Compound  Symmetry  System  Theory  Remark  Substitution energy [eV]
KNa4I5  Immm  Ca-on-K substitution, 1 of 5 replaced  DFT-r2SCAN  doubtful  1.66
inverse trirutile WV2O6  -  Ta-on-W substitution, 1 of 4 replaced  DFT-PBEsol  -  -2.53
LaScZn2  P4/mmm  Y-on-La substitution, 1 of 8 replaced  DFT-r2SCAN  -  -0.07
Ag2ZnSnS3Te  P1  Se substituting for S (site 2 of 2), 1 in 15  rev-vdW-DF2  doubtful: it includes the strain energy of another functional's geometry  0.30
CsCu3S2  P-3m1  As-on-S substitution, 1 of 12 replaced  AM05  doubtful: it includes the strain energy of another functional's geometry  2.14
MgHfBi  I4/mmm  Zr-on-Hf substitution, 1 of 10 replaced  DFT-PBEsol  -  -0.33
Ga2Se2Te  I4_1md  Sb-on-Se substitution, 1 of 12 replaced  DFT-r2SCAN  -  1.95
stannite Cu2HgGeS4  -  Mn-on-Cu substitution, 1 of 8 replaced  PET-OMat-S (machine-learned potential)  -  -0.01